Computed values

## TiTaCo2Al4 [P4mm]
PET-OMat-S (machine-learned potential) results
formation energy: -0.34 eV per atom

## SrHfPd2 [P4/mmm]
PBEsol results
formation energy: -0.61 eV per atom

## Cr<sub>4</sub>AgZnTe<sub>8</sub> [F-43m]
r²SCAN results
formation energy: -0.44 eV per atom

## Mg<sub>3</sub>Y<sub>4</sub>Bi [R-3m]
PBEsol results
formation energy: -0.28 eV per atom

## Li3PSe4 [I-42m]
PET-OMAD-S (machine-learned potential) results
formation energy: -0.75 eV per atom

## Mn2SnF6 [P-31m]
r2SCAN+rVV10 results
remark: doubtful: it includes the strain energy of another functional's geometry
formation energy: -2.69 eV per atom

## IrIn<sub>3</sub> [Pnma]
HSE06 results
remark: doubtful: it includes the strain energy of another functional's geometry
formation energy: -0.30 eV per atom

## Nb<sub>4</sub>Mo<sub>8</sub>Ir<sub>3</sub>Rh [Cm]
r2SCAN+SOC results
remark: doubtful: it includes the strain energy of another functional's geometry
formation energy: -0.21 eV per atom